Relaxed structures from a DFT study of interstitial H near the interface of pseudomorphic Si on Si0.75Ge0.25(001)

They can include metastable forms and reference structures, such as a clean host or a free molecule. Learned potentials proposed many of the starting structures, and made any amorphous part.

A periodic cell (Ge30HSi210, charge +1), relaxed in r2SCAN:
241
Lattice="12.287 0 0 0 12.287 0 0 0 32.6992" pbc="T T T"
Si 7.983 0.603 0.699
Si 11.666 1.87 0.703
Si 3.062 3.06 0.721
Si 6.737 4.325 0.701
Ge 10.435 5.525 0.725
Si 1.842 6.746 0.719
Si 5.515 7.998 0.718
Ge 9.2 9.218 0.726
Ge 0.629 10.405 0.702
Si 4.303 11.672 0.726
Ge 0.01 0.026 2.088
Si 3.69 1.227 2.08
Ge 7.375 2.465 2.083
Si 11.068 3.667 2.104
Si 2.427 4.896 2.061
Si 6.159 6.164 2.056
Si 9.838 7.376 2.119
Si 1.239 8.559 2.107
Si 4.899 9.829 2.088
Si 8.549 11.079 2.088
Si 5.518 1.814 3.45
Si 0.606 4.315 3.448
Ge 4.286 5.548 3.428
Si 7.982 6.772 3.427
Si 1.878 0.616 3.456
Si 9.245 3.058 3.464
Si 11.685 7.968 3.464
Si 3.066 9.22 3.455
Si 6.731 10.448 3.451
Ge 10.4 11.675 3.485
Si 6.143 0.003 4.817
Ge 1.22 2.458 4.846
Ge 8.611 4.923 4.831
Si 0.004 6.135 4.833
Si 3.645 7.387 4.819
Si 7.362 8.596 4.769
Si 11.074 9.801 4.806
Si 2.487 11.076 4.803
Si 9.81 1.256 4.87
Ge 4.914 3.66 4.854
Si 7.961 0.647 6.189
Si 11.642 1.844 6.235
Si 3.059 3.078 6.249
Si 6.769 4.293 6.229
Si 10.478 5.517 6.217
Si 1.839 6.746 6.191
Ge 5.53 7.958 6.172
Ge 9.22 9.166 6.169
Ge 0.625 10.464 6.189
Si 4.3 11.722 6.168
Si 1.222 8.579 7.538
Si 0 0.029 7.596
Si 3.691 1.237 7.574
Si 7.372 2.463 7.575
Si 11.061 3.686 7.593
Si 2.454 4.923 7.578
Si 6.139 6.11 7.58
Si 9.815 7.318 7.573
Ge 4.928 9.877 7.555
Ge 8.618 11.079 7.569
Si 1.852 0.636 8.933
Si 5.529 1.872 8.924
Si 9.213 3.061 8.94
Si 0.621 4.306 8.944
Si 4.303 5.496 8.932
Si 7.98 6.713 8.918
Ge 11.665 7.99 8.945
Ge 3.036 9.23 8.943
Si 6.774 10.452 8.944
Si 10.473 11.685 8.966
Ge 6.176 0.028 10.308
Si 9.825 1.226 10.299
Si 1.268 2.476 10.29
Si 4.915 3.68 10.314
Si 8.57 4.892 10.286
Si 0.03 6.134 10.315
Ge 3.696 7.338 10.339
Ge 7.386 8.585 10.308
Si 11.058 9.854 10.341
Si 2.403 11.089 10.306
Si 8.028 0.636 11.707
Ge 11.702 1.814 11.663
Si 3.076 3.084 11.68
Si 6.754 4.299 11.672
Ge 10.422 5.561 11.654
Si 1.83 6.737 11.712
Si 5.553 7.949 11.713
Si 9.227 9.247 11.697
Si 0.616 10.441 11.69
Ge 4.264 11.689 11.682
Si 7.396 2.481 13.034
Si 9.795 7.407 13.047
Si 1.255 8.606 13.033
Si 3.649 1.254 13.057
Ge 11.066 3.694 13.081
Si 2.475 4.912 13.058
Si 6.157 6.122 13.066
Ge 4.93 9.806 13.089
Si 8.615 11.076 13.061
Si 0.014 12.25 13.073
Si 1.848 0.581 14.418
Ge 5.532 1.855 14.418
Si 9.19 3.1 14.43
Si 0.658 4.298 14.419
Si 4.309 5.53 14.424
Si 7.987 6.766 14.422
Ge 11.666 8.022 14.407
Si 3.053 9.195 14.448
Si 6.799 10.459 14.444
Si 10.455 11.665 14.418
Ge 9.816 1.236 15.798
Ge 1.244 2.443 15.806
Si 4.921 3.718 15.809
Si 8.608 4.934 15.786
Ge 0.022 6.13 15.811
Si 3.699 7.366 15.789
Si 7.393 8.607 15.784
Si 11.053 9.863 15.812
Si 2.459 11.046 15.79
Si 6.154 12.277 15.8
Si 6.78 4.304 17.139
Si 5.545 7.997 17.129
Si 4.302 11.685 17.132
Si 7.96 0.606 17.18
Si 11.67 1.846 17.194
Si 3.107 3.082 17.18
Si 10.432 5.517 17.171
Si 1.885 6.766 17.174
Si 9.22 9.219 17.157
Si 0.615 10.457 17.156
Si 0.003 0 18.526
Si 3.699 1.228 18.517
Si 7.371 2.465 18.515
Si 11.052 3.688 18.53
Si 2.461 4.921 18.524
Si 6.186 6.154 18.476
Si 9.841 7.375 18.509
Si 1.235 8.603 18.505
Si 4.947 9.854 18.475
Si 8.604 11.057 18.518
Si 4.355 5.488 19.819
Si 3.084 9.287 19.812
Si 1.848 0.617 19.869
Si 5.534 1.844 19.874
Si 9.21 3.066 19.877
Si 0.619 4.292 19.877
Si 8.002 6.763 19.867
Si 11.678 8 19.868
Si 6.766 10.453 19.87
Si 10.444 11.675 19.872
Si 4.001 7.482 20.996
Si 6.151 0.005 21.228
Si 9.824 1.225 21.23
Si 1.219 2.449 21.23
Si 4.917 3.68 21.24
Si 8.575 4.907 21.221
Si 12.203 6.118 21.207
Si 7.417 8.619 21.215
Si 11.062 9.836 21.225
Si 2.47 11.073 21.238
H 2.761 7.064 21.901
Si 7.987 0.611 22.586
Si 11.664 1.838 22.583
Si 3.059 3.065 22.574
Si 6.752 4.291 22.589
Si 10.392 5.512 22.598
Si 5.61 8.016 22.609
Si 9.235 9.225 22.591
Si 0.612 10.453 22.573
Si 4.309 11.686 22.582
Si 1.526 6.656 22.819
Si 12.281 0 23.94
Si 3.682 1.233 23.941
Si 7.367 2.449 23.941
Si 11.042 3.673 23.942
Si 6.138 6.13 23.94
Si 9.811 7.371 23.943
Si 4.909 9.845 23.938
Si 8.597 11.059 23.943
Si 2.444 4.851 23.999
Si 1.181 8.65 23.999
Si 1.836 0.614 25.29
Si 5.524 1.842 25.291
Si 9.203 3.064 25.298
Si 0.577 4.276 25.328
Si 4.296 5.536 25.303
Si 7.974 6.755 25.301
Si 11.628 7.987 25.329
Si 3.075 9.213 25.3
Si 6.753 10.444 25.296
Si 10.437 11.673 25.296
Si 6.133 -0.001 26.646
Si 4.909 3.682 26.645
Si 8.59 4.908 26.648
Si 7.362 8.6 26.648
Si 2.452 11.062 26.644
Si 9.822 1.226 26.653
Si 1.217 2.439 26.666
Si 12.273 6.14 26.663
Si 3.677 7.372 26.654
Si 11.036 9.84 26.667
Si 7.974 0.611 27.999
Si 11.66 1.837 28.013
Si 3.067 3.072 27.999
Si 6.747 4.296 28.001
Si 10.427 5.522 28.007
Si 1.835 6.758 28.003
Si 5.523 7.984 27.998
Si 9.197 9.217 28.01
Si 0.61 10.443 27.998
Si 4.293 11.673 28
Si 6.129 6.139 29.349
Si 4.909 9.826 29.345
Si 3.68 1.231 29.353
Si 7.36 2.452 29.353
Si 11.049 3.684 29.362
Si 2.453 4.915 29.35
Si 9.814 7.368 29.351
Si 1.225 8.603 29.352
Si 8.588 11.062 29.358
Si 12.285 12.282 29.355
Si 1.84 0.614 30.705
Si 5.519 1.842 30.712
Si 9.201 3.065 30.705
Si 0.614 4.303 30.703
Si 4.29 5.53 30.709
Si 7.968 6.757 30.697
Si 11.664 7.981 30.69
Si 3.075 9.21 30.7
Si 6.744 10.445 30.703
Si 10.439 11.675 30.7
Si 8.569 4.91 32.04
Si 0.014 6.153 32.046
Si 7.337 8.594 32.045
Si 11.049 9.823 32.025
Si 2.49 11.062 32.042
Si 9.827 1.227 32.06
Si 1.226 2.459 32.055
Si 4.897 3.686 32.064
Si 3.679 7.371 32.066
Si 6.136 12.284 32.061

A periodic cell (Ge30HSi210, net moment 1 μB), relaxed in r2SCAN:
241
Lattice="12.287 0 0 0 12.287 0 0 0 32.6992" pbc="T T T"
Si 7.988 0.604 0.692
Si 11.671 1.871 0.697
Si 3.066 3.061 0.715
Si 6.742 4.326 0.694
Ge 10.44 5.527 0.719
Si 1.847 6.747 0.713
Si 5.52 7.999 0.71
Ge 9.205 9.219 0.718
Ge 0.634 10.406 0.695
Si 4.308 11.672 0.719
Ge 0.013 0.026 2.083
Si 3.693 1.227 2.075
Ge 7.377 2.466 2.077
Si 11.07 3.668 2.1
Si 2.43 4.896 2.056
Si 6.162 6.165 2.05
Si 9.841 7.378 2.115
Si 1.242 8.56 2.103
Si 4.902 9.829 2.082
Si 8.552 11.08 2.083
Si 5.52 1.815 3.446
Si 0.608 4.317 3.445
Ge 4.288 5.549 3.424
Si 7.984 6.774 3.423
Si 6.733 10.45 3.447
Si 1.88 0.617 3.453
Si 9.247 3.06 3.461
Si 11.687 7.971 3.461
Si 3.068 9.222 3.452
Ge 10.402 11.677 3.482
Si 6.144 0.005 4.816
Ge 1.221 2.46 4.844
Ge 8.611 4.925 4.829
Si 0.004 6.137 4.832
Si 3.646 7.389 4.817
Si 7.363 8.598 4.767
Si 11.074 9.803 4.805
Si 2.488 11.078 4.801
Si 9.81 1.257 4.868
Ge 4.914 3.662 4.852
Si 7.96 0.65 6.189
Si 11.641 1.846 6.236
Si 3.058 3.08 6.249
Si 6.768 4.295 6.228
Si 10.477 5.519 6.217
Si 1.839 6.748 6.191
Ge 5.53 7.96 6.172
Ge 9.219 9.169 6.169
Ge 0.624 10.466 6.189
Si 4.3 11.725 6.168
Si 1.219 8.581 7.54
Si 12.285 0.032 7.599
Si 3.688 1.24 7.576
Si 7.37 2.466 7.577
Si 11.059 3.688 7.594
Si 2.451 4.925 7.58
Si 6.137 6.112 7.581
Si 9.812 7.32 7.575
Ge 4.926 9.879 7.557
Ge 8.616 11.081 7.571
Si 1.848 0.64 8.937
Si 5.525 1.876 8.926
Si 9.209 3.064 8.943
Si 0.618 4.31 8.947
Si 4.3 5.5 8.934
Si 7.977 6.715 8.921
Ge 11.662 7.993 8.949
Ge 3.033 9.233 8.947
Si 6.771 10.456 8.948
Si 10.47 11.687 8.969
Ge 6.171 0.032 10.312
Si 9.82 1.229 10.304
Si 1.261 2.48 10.297
Si 4.91 3.684 10.318
Si 8.565 4.894 10.291
Si 0.025 6.136 10.321
Ge 3.692 7.341 10.344
Ge 7.381 8.587 10.312
Si 11.053 9.858 10.347
Si 2.399 11.093 10.311
Si 8.021 0.64 11.713
Ge 11.694 1.819 11.672
Si 3.071 3.089 11.685
Si 6.748 4.302 11.678
Ge 10.416 5.564 11.662
Si 1.825 6.741 11.719
Si 5.547 7.953 11.719
Si 9.22 9.249 11.704
Si 0.611 10.445 11.697
Ge 4.259 11.693 11.69
Si 7.387 2.484 13.043
Si 1.248 8.609 13.041
Si 3.644 1.26 13.065
Ge 11.054 3.697 13.094
Si 2.468 4.915 13.065
Si 6.15 6.125 13.073
Si 9.787 7.41 13.056
Ge 4.923 9.809 13.098
Si 8.604 11.079 13.067
Si 0.008 12.256 13.081
Si 1.844 0.589 14.427
Ge 5.525 1.858 14.432
Si 9.172 3.108 14.447
Si 0.65 4.301 14.427
Si 4.301 5.536 14.432
Si 7.978 6.77 14.432
Ge 11.659 8.024 14.416
Si 10.444 11.67 14.42
Si 3.046 9.198 14.457
Si 6.79 10.461 14.456
Ge 9.805 1.238 15.805
Ge 1.241 2.451 15.82
Si 4.914 3.726 15.821
Si 8.585 4.942 15.809
Ge 0.015 6.13 15.82
Si 3.69 7.369 15.802
Si 7.381 8.608 15.796
Si 11.04 9.87 15.815
Si 2.452 11.052 15.797
Si 6.141 12.277 15.815
Si 5.535 7.997 17.147
Si 7.951 0.608 17.191
Si 11.66 1.848 17.198
Si 3.106 3.097 17.196
Si 6.751 4.324 17.174
Si 10.421 5.52 17.178
Si 1.875 6.767 17.187
Si 9.212 9.22 17.164
Si 0.604 10.465 17.155
Si 4.291 11.679 17.152
Si 12.284 0.005 18.53
Si 3.692 1.235 18.524
Si 7.361 2.47 18.525
Si 11.045 3.689 18.534
Si 6.135 6.169 18.532
Si 9.832 7.377 18.517
Si 1.219 8.614 18.5
Si 4.922 9.839 18.497
Si 8.592 11.055 18.529
Si 2.463 4.934 18.552
Si 3.061 9.255 19.819
Si 1.841 0.632 19.875
Si 5.527 1.851 19.882
Si 9.206 3.07 19.883
Si 0.605 4.305 19.876
Si 4.303 5.553 19.903
Si 7.992 6.764 19.872
Si 11.674 7.991 19.87
Si 6.752 10.444 19.878
Si 10.44 11.671 19.877
Si 6.145 0.004 21.231
Si 9.826 1.226 21.23
Si 1.223 2.466 21.228
Si 4.909 3.697 21.239
Si 8.59 4.915 21.229
Si 12.262 6.137 21.222
Si 7.395 8.604 21.224
Si 11.063 9.832 21.228
Si 2.461 11.069 21.21
Si 3.64 7.505 21.32
H 3.245 8.746 22.299
Si 7.989 0.606 22.584
Si 11.672 1.838 22.58
Si 3.069 3.062 22.583
Si 6.759 4.29 22.587
Si 10.43 5.525 22.583
Si 1.792 6.718 22.602
Si 5.594 7.982 22.606
Si 9.227 9.217 22.586
Si 0.626 10.434 22.572
Si 4.306 11.659 22.576
Si 3.689 1.216 23.928
Si 7.375 2.447 23.935
Si 11.056 3.681 23.933
Si 2.452 4.892 23.942
Si 6.155 6.125 23.945
Si 9.828 7.369 23.938
Si 1.217 8.585 23.937
Si 4.938 9.823 23.938
Si 8.607 11.056 23.94
Si 0.005 12.279 23.928
Si 1.844 0.611 25.282
Si 5.528 1.837 25.283
Si 9.215 3.067 25.288
Si 0.607 4.294 25.293
Si 4.297 5.526 25.285
Si 7.992 6.754 25.295
Si 11.664 7.988 25.296
Si 3.076 9.206 25.272
Si 6.765 10.45 25.297
Si 10.45 11.672 25.287
Si 6.146 0.002 26.644
Si 9.832 1.227 26.642
Si 1.228 2.452 26.64
Si 4.914 3.681 26.633
Si 8.602 4.908 26.643
Si 12.283 6.142 26.642
Si 3.685 7.371 26.634
Si 7.375 8.6 26.641
Si 11.054 9.83 26.645
Si 2.461 11.051 26.628
Si 7.986 0.615 27.993
Si 11.675 1.842 27.995
Si 3.074 3.07 27.988
Si 6.754 4.294 27.99
Si 10.443 5.522 27.994
Si 1.844 6.757 27.987
Si 5.529 7.981 27.983
Si 9.213 9.216 27.997
Si 0.619 10.441 27.985
Si 4.298 11.67 27.987
Si 3.686 1.228 29.342
Si 7.368 2.454 29.346
Si 2.46 4.915 29.338
Si 6.136 6.138 29.338
Si 9.825 7.367 29.34
Si 1.233 8.601 29.339
Si 4.917 9.824 29.333
Si 8.599 11.06 29.346
Si 0.007 12.283 29.34
Si 11.059 3.683 29.352
Si 1.845 0.614 30.696
Si 5.525 1.842 30.702
Si 9.21 3.067 30.697
Si 0.623 4.303 30.694
Si 4.296 5.529 30.699
Si 7.976 6.757 30.686
Si 11.672 7.98 30.681
Si 3.082 9.209 30.69
Si 6.752 10.445 30.691
Si 10.448 11.678 30.688
Si 1.232 2.459 32.048
Si 8.575 4.912 32.033
Si 0.02 6.153 32.039
Si 7.343 8.593 32.035
Si 11.055 9.824 32.015
Si 2.495 11.061 32.033
Si 9.833 1.228 32.053
Si 4.902 3.686 32.056
Si 3.684 7.371 32.058
Si 6.142 12.283 32.052

A periodic cell (Ge30HSi210, net moment 1 μB), relaxed in r2SCAN:
241
Lattice="12.287 0 0 0 12.287 0 0 0 32.6992" pbc="T T T"
Si 7.98 0.602 0.697
Si 11.664 1.869 0.7
Si 3.059 3.06 0.718
Si 6.734 4.324 0.699
Ge 10.432 5.524 0.722
Si 1.839 6.746 0.716
Si 5.512 7.997 0.715
Ge 9.196 9.215 0.725
Ge 0.626 10.404 0.7
Si 4.299 11.672 0.726
Ge 0.008 0.025 2.086
Si 3.687 1.227 2.08
Ge 7.372 2.465 2.081
Si 11.066 3.666 2.102
Si 2.425 4.896 2.059
Si 6.157 6.164 2.054
Si 9.835 7.374 2.118
Si 1.237 8.559 2.106
Si 4.897 9.828 2.086
Si 8.547 11.078 2.087
Si 5.516 1.813 3.449
Si 0.605 4.315 3.446
Ge 4.284 5.547 3.427
Si 7.98 6.771 3.426
Si 6.729 10.448 3.45
Si 1.876 0.616 3.455
Si 9.244 3.058 3.463
Si 11.684 7.968 3.463
Si 3.064 9.22 3.454
Ge 10.399 11.675 3.484
Si 6.143 0.003 4.817
Ge 1.22 2.458 4.846
Ge 8.611 4.923 4.831
Si 0.004 6.135 4.833
Si 3.645 7.387 4.819
Si 7.362 8.596 4.769
Si 11.074 9.801 4.806
Si 2.487 11.076 4.802
Si 9.81 1.256 4.87
Ge 4.914 3.66 4.853
Si 7.961 0.647 6.189
Si 11.642 1.844 6.236
Si 3.059 3.078 6.249
Si 6.769 4.293 6.229
Si 10.478 5.517 6.217
Si 1.84 6.746 6.191
Ge 5.53 7.958 6.172
Ge 9.22 9.167 6.169
Ge 0.625 10.464 6.189
Si 4.301 11.722 6.168
Si 1.223 8.579 7.539
Si 0.002 0.03 7.597
Si 3.693 1.237 7.575
Si 7.374 2.464 7.576
Si 11.063 3.687 7.593
Si 2.455 4.923 7.579
Si 6.14 6.11 7.581
Si 9.816 7.319 7.573
Ge 4.929 9.877 7.556
Ge 8.62 11.08 7.57
Si 1.855 0.636 8.933
Si 5.531 1.873 8.926
Si 9.214 3.062 8.941
Si 0.623 4.307 8.945
Si 4.305 5.497 8.933
Si 7.983 6.715 8.918
Ge 11.667 7.99 8.946
Ge 3.038 9.23 8.945
Si 6.776 10.453 8.946
Si 10.476 11.685 8.967
Ge 6.179 0.029 10.31
Si 9.829 1.227 10.301
Si 1.272 2.477 10.291
Si 4.918 3.682 10.316
Si 8.574 4.895 10.287
Si 0.033 6.135 10.318
Ge 3.699 7.338 10.341
Ge 7.389 8.586 10.31
Si 11.061 9.855 10.343
Si 2.406 11.09 10.308
Si 8.032 0.638 11.709
Ge 11.708 1.814 11.664
Si 3.08 3.085 11.682
Si 6.759 4.303 11.672
Ge 10.426 5.562 11.657
Si 1.833 6.738 11.716
Si 5.556 7.95 11.716
Si 9.231 9.248 11.7
Si 0.619 10.441 11.693
Ge 4.267 11.69 11.685
Si 7.403 2.485 13.033
Si 1.258 8.607 13.038
Si 3.654 1.256 13.061
Ge 11.075 3.693 13.082
Si 2.48 4.913 13.062
Si 6.161 6.123 13.07
Si 9.8 7.409 13.051
Ge 4.933 9.806 13.094
Si 8.619 11.077 13.064
Si 0.019 12.251 13.076
Si 1.853 0.583 14.422
Ge 5.54 1.861 14.417
Si 9.198 3.101 14.429
Si 0.664 4.3 14.424
Si 4.314 5.533 14.428
Si 7.992 6.767 14.425
Ge 11.671 8.022 14.414
Si 6.804 10.46 14.448
Si 10.459 11.665 14.422
Si 3.057 9.196 14.453
Ge 9.821 1.237 15.801
Ge 1.251 2.445 15.812
Si 4.93 3.72 15.812
Si 8.619 4.932 15.783
Ge 0.03 6.131 15.82
Si 3.705 7.368 15.795
Si 7.395 8.607 15.789
Si 11.058 9.864 15.818
Si 2.465 11.049 15.794
Si 6.16 12.284 15.796
Si 6.793 4.307 17.134
Si 5.549 7.998 17.137
Si 4.313 11.69 17.129
Si 7.964 0.607 17.182
Si 11.675 1.848 17.199
Si 3.114 3.088 17.185
Si 10.436 5.519 17.177
Si 1.892 6.768 17.185
Si 9.224 9.217 17.163
Si 0.623 10.455 17.163
Si 0.008 0 18.53
Si 3.703 1.23 18.517
Si 7.373 2.466 18.515
Si 11.055 3.689 18.538
Si 2.47 4.923 18.535
Si 6.188 6.148 18.477
Si 9.844 7.374 18.518
Si 1.245 8.606 18.518
Si 4.947 9.861 18.475
Si 8.607 11.057 18.523
Si 4.367 5.501 19.817
Si 3.105 9.283 19.812
Si 1.854 0.62 19.873
Si 5.535 1.848 19.877
Si 9.209 3.069 19.881
Si 0.619 4.302 19.882
Si 7.998 6.764 19.87
Si 11.686 7.993 19.873
Si 6.767 10.45 19.872
Si 10.45 11.672 19.875
Si 4.031 7.49 20.978
Si 6.152 0.004 21.226
Si 9.825 1.224 21.23
Si 1.218 2.453 21.23
Si 4.905 3.684 21.235
Si 8.562 4.905 21.226
Si 12.196 6.116 21.225
Si 7.423 8.62 21.223
Si 11.078 9.835 21.228
Si 2.474 11.067 21.233
H 2.761 7.066 21.904
Si 7.987 0.611 22.586
Si 11.663 1.838 22.585
Si 3.055 3.071 22.579
Si 6.736 4.292 22.587
Si 10.386 5.51 22.59
Si 5.617 8.018 22.592
Si 9.248 9.226 22.587
Si 0.624 10.449 22.577
Si 4.31 11.682 22.582
Si 1.493 6.647 22.839
Si 3.677 1.23 23.937
Si 7.362 2.452 23.939
Si 11.041 3.676 23.941
Si 6.131 6.137 23.935
Si 9.816 7.37 23.94
Si 4.908 9.835 23.933
Si 8.599 11.057 23.939
Si 12.279 12.284 23.938
Si 2.423 4.855 24
Si 1.168 8.637 24
Si 1.833 0.612 25.29
Si 5.518 1.842 25.288
Si 9.201 3.064 25.294
Si 0.578 4.269 25.328
Si 4.287 5.533 25.29
Si 7.971 6.756 25.292
Si 11.627 7.993 25.33
Si 3.067 9.211 25.29
Si 6.75 10.442 25.289
Si 10.435 11.672 25.296
Si 4.902 3.684 26.638
Si 8.587 4.91 26.643
Si 3.67 7.37 26.644
Si 7.357 8.598 26.643
Si 2.446 11.056 26.639
Si 6.129 12.284 26.641
Si 9.817 1.224 26.651
Si 1.205 2.433 26.669
Si 12.268 6.138 26.655
Si 11.023 9.838 26.672
Si 7.969 0.61 27.996
Si 11.654 1.829 28.017
Si 3.061 3.069 27.995
Si 6.742 4.296 27.994
Si 10.425 5.522 28.002
Si 1.829 6.756 27.997
Si 5.516 7.982 27.99
Si 9.186 9.219 28.013
Si 0.602 10.441 27.995
Si 4.286 11.671 27.994
Si 3.676 1.229 29.349
Si 7.355 2.452 29.348
Si 2.449 4.914 29.345
Si 6.124 6.138 29.343
Si 9.809 7.367 29.347
Si 1.219 8.601 29.346
Si 4.904 9.824 29.339
Si 11.045 3.682 29.358
Si 8.578 11.062 29.36
Si 12.277 12.276 29.356
Si 1.835 0.612 30.701
Si 5.515 1.841 30.708
Si 9.197 3.064 30.701
Si 0.611 4.301 30.698
Si 4.285 5.529 30.704
Si 7.963 6.755 30.693
Si 11.659 7.979 30.686
Si 3.07 9.209 30.696
Si 6.735 10.445 30.702
Si 10.433 11.671 30.7
Si 8.564 4.909 32.037
Si 0.011 6.152 32.043
Si 7.332 8.592 32.041
Si 11.044 9.82 32.024
Si 2.487 11.06 32.039
Si 9.823 1.226 32.058
Si 1.223 2.458 32.052
Si 4.894 3.686 32.06
Si 3.675 7.371 32.063
Si 6.131 12.284 32.06
